Simulation summary

When gaseous SOF3⁻ (singlet, anion of: trifluorooxosulfur) is calculated with ωB97X-D3(BJ), the distance between S and O is 1.440 angstrom, the center-to-ligand d_min(S–F) is 1.627 angstrom, the longest center-to-ligand S–F distance is 1.813 angstrom, the minimum bond angle θ(F–S–F) is 86 °, the maximum bond angle θ(F-S-F) is 166 ° and the smallest F–S–O bond angle is 96 °.
When gaseous SO3 (name: sulfur trioxide) is calculated with ωB97X-D3(BJ), the center–ligand internuclear distance R(S–O) is 1.419 angstrom and the O-S-O bond angle is 120 °.
When gaseous SOF (name: fluorooxosulfur) is calculated with ωB97X-D3(BJ), the distance between S and O is 1.450 angstrom, the distance between S and F is 1.605 angstrom and the bond angle ∠(F–S–O) is 108 °.
When gaseous S(O)H⁻ (singlet, anion of: hydridooxosulfur) is calculated with ωB97X-D3(BJ), the distance between S and O is 1.573 angstrom, the distance between S and H is 1.373 angstrom and the bond angle ∠(H–S–O) is 106 °.
When gaseous SOF4⁺ (doublet, cation of: thionyl tetrafluoride) is calculated with ωB97X-D3(BJ), the distance between S and O is 1.527 angstrom, the center-to-ligand d_min(S–F) is 1.497 angstrom, the longest center-to-ligand S–F distance is 1.548 angstrom, the minimum bond angle θ(F–S–F) is 92 °, the maximum bond angle θ(F-S-F) is 174 ° and the smallest F–S–O bond angle is 87 °.
When gaseous SO2F2⁻ (doublet, anion of: sulfuryl fluoride) is calculated with ωB97X-D3(BJ), the center–ligand internuclear distance R(S–O) is 1.444 angstrom, the center–ligand internuclear distance R(S–F) is 1.799 angstrom, the F-S-F bond angle is 139 °, the bond angle ∠(F–S–O) is 100 ° and the O-S-O bond angle is 118 °.
We ran PBE0-D3(BJ) on gaseous S(OH) and found that its S-O internuclear separation (center-ligand) is 1.626 angstrom, its IAO net atomic charge on the central sulfur atom is 0.21 e and its QTAIM charge on the central S is 0.50 e.